Calculated properties

bare wurtzite ZnO(10-10), surface Zn atom (bonded to 3 O, and to N of the adsorbate; 0.1 Å above the adsorbate-free surface's top heavy atom; one of 2 alike) beside the adsorbed product of the step ZrCp(NMe2)3 → Zr(C5H5)(NMe2)2* + NMe2*, coverage 0.75 per nm² by PBEsol ΔSCF on r2SCAN+rVV10 geometries (remark: its lab check passed, but had no case like this; its calibration, in a metal, may not carry over; the product may have lower forms) → Zn 2p3/2 binding energy (referenced to the vacuum level of the adsorbate-free surface, calibrated to one measured line) 1025.87 eV